Simulation summary

| formula | space group | system | functional | remark | result |
|---|---|---|---|---|---|
| cobalt orthotellurate | R3, #146 | Sr replacing Co (site 3 of 3), 1 out of 12 | GGA-PBEsol | not the ground state | cell length a 5.221 Å; lattice parameter c 13.71 Å; ⟨d⟩ from the doped site to its 6 NNs 2.451 Å; ΔV/V (per-atom volumes) 3.058 % |
| Y$_{5}$Zn$_{2}$Bi | I4/mcm, #140 | Pd replacing Zn, 1 out of 8 | r²SCAN | - | cell length a 8.118 Å; lattice parameter c 13.01 Å; ⟨d⟩ from the doped site to its 9 NNs 3.014 Å; ΔV/V (per-atom volumes) -0.166 % |
| HfSiC$_{2}$ | P6$_{3}$mc, #186 | B replacing Si (site 2 of 2), 1 out of 12 | r²SCAN | - | cell length a 3.287 Å; lattice parameter c 22.13 Å; ⟨d⟩ from the doped site to its 4 NNs 1.881 Å; ΔV/V (per-atom volumes) -0.967 % |
| L12 Pt$_{3}$Sn | - | Au replacing Sn, 1 out of 8 | r²SCAN | - | cell length a 4.019 Å; ⟨d⟩ from the doped site to its 12 NNs 2.856 Å; ΔV/V (per-atom volumes) -0.450 % |